formula	symmetry	case	method	remark	result
amorphous In-Ga-O with In:Ga = 2:1	-	O atom (bonded to 4 In; to 4 In and 1 Ga without the defect; 2.66 Å from the defect) at an O vacancy (charge +2; the missing O was bonded to 4 In; nearest metals In at 1.8 Å, In at 2.3 Å, In at 2.5 Å, In at 2.8 Å and Ga at 3.5 Å)	r²SCAN	not checked against measurements; a learned potential made the glass; includes a lasting rearrangement of the glass; without the cell's charged background, about 0.2 eV higher per unit of positive charge; with the core hole its sign may differ	initial-state O 1s core-level binding energy shift relative to the O average in the defect-free film 0.10 eV; O 1s binding energy shift in the initial-state approximation, relative to the same atom without the defect 0.53 eV
hydroxylated α-cristobalite SiO2(101) (single silanols, 4.9 OH/nm²)	-	band of the antisymmetric N-C stretch of CH3 bonded to N (mixed with the rock of CH3 bonded to N; one mode per cell) at the reacting site after the step O-Hf(C5H5)(NMe2)2* → O-HfH(C5H5)(NMe2)* + MeN=CH2 (earlier: HfCp(NMe2)3 binds at O-H and loses NMe2 as HNMe2), computational cell 1.6 nm² in area	r2SCAN+rVV10	such values missed their lab check in r2SCAN+rVV10; the product may have lower forms	vibrational frequency in the harmonic approximation 1181 cm^-1
gaseous FeI2(CO)2	-	name: dicarbonyldiiodoiron	binary-encounter-Bethe (BEB) theory on G0W0 levels//ωB97X-D3(BJ)	not checked against measurements; a ground state's spin is unsure	total cross section for ionization by electron impact at 70 eV 19.8 Å²; total cross section for ionization by electron impact at 100 eV 19.1 Å²; total cross section for ionization by electron impact at 200 eV 15.2 Å²; total cross section for ionization by electron impact at 500 eV 9.09 Å²; total cross section for ionization by electron impact at 1000 eV 5.58 Å²
reaction of the HF2⁻ anion with GeH2(SiH3)–SiH3 (model compound for SiGe) that cleaves the Ge–Si linkage in water	-	microsolvated by 6 additional H2O, c(etchant) = 1 mol/L, direct path without an adduct	PBE0-D3(BJ)/SMD//B3LYP-D4	this method missed its lab check	relative Gibbs energy of the pre-reactive complex (25 °C, separated reactants as zero) 27.7 kJ mol⁻¹; Gibbs energy of the transition state relative to the separated reactants (Si-F forms, Ge-F forms, Ge-Si breaks and H transfer, 25 °C) 166.0 kJ/mol; Gibbs free energy of the product complex relative to the separated reactants at 25 °C 45.6 kJ mol⁻¹
isolated W atom adsorbed on Ru(0001) covered by two pseudomorphic Ir overlayers	-	-	GGA-PBEsol	the same calculation in r2SCAN+rVV10 missed its lab check on metal adatoms; the added element's arrangement is assumed	energy change on adsorbing an isolated atom on the surface (negative if bound) -7.819 eV
non-crystalline TiSi2O6	-	reaction Ti-O + NH3 → Ti-NH2 + H-O of one molecule with one Ti-O bond, single site chosen for low TS energy, bond length: 1.82 Å, attacked Ti coordination: 6 O, leaving O coordination: 1 Si + 1 Ti, bond angle at that O: 140°	PBE0-D3(BJ) on r2SCAN+rVV10 geometries	a learned potential made the glass; the attacked bond doesn't fully break	computed Γ-point band gap of the cell at the transition state 5.42 eV; computed Eg(Γ) of the product cell 5.54 eV
amorphous InGaZnO_x (In/Ga/Zn molar ratio 1/4/1)	-	O atom (bonded to 2 Ga and 1 Zn; to 2 Ga and 2 Zn without the defect; 2.22 Å from the defect) at an O vacancy (charge +2; the missing O was bonded to 2 Ga and 1 Zn; nearest metals Ga at 2.2 Å, Zn at 2.5 Å, Ga at 2.9 Å, Ga at 3.0 Å and Ga at 3.2 Å)	r²SCAN	not checked against measurements; a learned potential made the glass; includes a lasting rearrangement of the glass; without the cell's charged background, about 0.2 eV higher per unit of positive charge; with the core hole its sign may differ	initial-state O 1s core-level binding energy shift relative to the O average in the defect-free film 0.68 eV; O 1s binding energy shift in the initial-state approximation, relative to the same atom without the defect 0.32 eV
wurtzite AlN	P63mc	Y on Al's site next to interstitial N, charge 0, spin 1/2, about Cs symmetry, nucleus: Y with 6 N at 2.16 to 2.86 Å, part of the defect, 2.28 Å from the atom with the most spin	PBEsol on HSE06 geometries	the isotropic part lacks core polarization	isotropic HFCC of ⁸⁹Y 5.09 MHz; ⁸⁹Y uniaxial hyperfine constant (A∥ − a_iso)/2 -6.93 MHz
ordered In0.25Al0.75As	P-43m, no. 215	substitutional lanthanum impurity at the aluminum site, ordered alloy	r²SCAN	-	unpaired electron number in the q = +1 state 1; unpaired electron number in the q = 0 state 0.0
amorphous In-Zn-O with In:Zn = 1:3	-	O atom (neighbours Zn at 1.98 Å (which has 4 O), Zn at 2.04 Å (4 O), In at 2.20 Å (6 O), In at 2.24 Å (5 O)), no defects, quench #6, broadening = 1 eV, energy calibrated to expt. ZnO peak	r2SCAN with a full core hole	such values missed their lab check; a learned potential made the glass	O K-edge absorption threshold (taken at a cross-section of 0.25 Mb) 531.72 eV; spectral centroid Ec of the oxygen K-edge absorption in the range 528 to 548 eV 538.28 eV; O K-edge NEXAFS peak position (1st of 2) 533.4 eV; O K-edge XAS peak position (peak 2 of 2) 543.1 eV
180° (010) wall between ferroelectric domains of Pca21 orthorhombic HfO2	-	tetragonal distortion pattern preserved, polar layers offset by half a unit cell, strain perpendicular to the polar axis of +1.5% along a and 0% along b	LDA on r2SCAN+rVV10 geometries	not checked against measurements	domain-wall energy 410.5 mJ/m²; DW motion barrier for a uniform one-step displacement of the whole wall, O confined to its cation tetrahedron 56.5 mJ/m²
amorphous InGaZnO_x (In/Ga/Zn molar ratio 1/3/2)	-	O atom (of those within 4 Å) whose 1s level changes most at an O vacancy (charge +2)	r2SCAN ΔSCF	not checked against measurements; a learned potential made the glass; some sites include a lasting rearrangement of the glass	site-to-site variation (1σ) in the O 1s core-level shift across 33 sites 0.43 eV
2-atom ruthenium cluster adsorbed on the hydrogen-passivated 4H-SiC(0001) surface (one H per outermost Si)	-	lowest energy found, reactions with the surface allowed	r2SCAN+rVV10	this method missed its lab check; it reacts with the surface, and a lower structure may well be missing	energy released per atom when isolated adatoms aggregate into the cluster (positive if exothermic) 0.56 eV
indium gallium zinc oxide	R3m, no. 160	substitutional silver impurity at the zinc site, ordered model, q = +1, n_def = 1×10²⁰ cm⁻³, without phonon-carrier scattering	PBEsol (partly with r2SCAN force constants) + T-matrix and Boltzmann transport	the same calculation in r2SCAN missed its lab check on dopants that give free carriers; the defect's scattering is probably a little low; the real, disordered material conducts heat much less well	mean phonon relaxation rate due to defect scattering at 0.5 THz 0.048 ns⁻¹; mean phonon relaxation rate due to defect scattering at 1 THz 0.91 ns⁻¹; mean phonon relaxation rate due to defect scattering at 1.5 THz 8.3 ns⁻¹; mean phonon relaxation rate due to defect scattering at 2 THz 120 ns⁻¹; mean phonon relaxation rate due to defect scattering at 3 THz 66 ns⁻¹; mean phonon relaxation rate due to defect scattering at 4 THz 47 ns⁻¹
aluminum arsenide	-	tellurium–beryllium complex (Te_As–Be_Al), q = 0	r²SCAN	such values missed their lab check; one k-point can split like atoms by about 0.3 eV	initial-state As 3d core-level binding-energy shift relative to the perfect crystal, averaged over 3 atoms 2.9 Å from the defect center -0.24 eV
IrAl	Pm-3m, no. 221	argon hopping between interstitial positions	r²SCAN	not checked against measurements; the real crystal is probably full of vacancies, unlike this ideal one; the small cell strains the interstitial, raising its energy; the small cell strains the saddle, raising its energy	activation barrier for 3D migration neglecting zero-point vibrational energy 0.45 eV; zero-point-corrected energy barrier to three-dimensional migration 0.43 eV